First-principles data

We ran DFT (PBEsol) on Pb2SnTiS6 (space group Amm2) and found that its ΔE_f is -0.6 eV atom⁻¹.
We ran r2SCAN meta-GGA on Ga4P2AsSb (space group Cm) (remark: doubtful: it includes the strain energy of another functional's geometry) and found that its ΔE_f is -0.4 eV atom⁻¹.
We ran MACE-MPA-0 (machine-learned potential) on Sr4Ga2PN (space group Amm2) and found that its ΔE_f is -0.5 eV atom⁻¹.
When Nb4S3Se4Te (space group P3m1) is calculated with r2SCAN meta-GGA (remark: doubtful: it includes the strain energy of another functional's geometry), the ΔE_f is -1.0 eV atom⁻¹.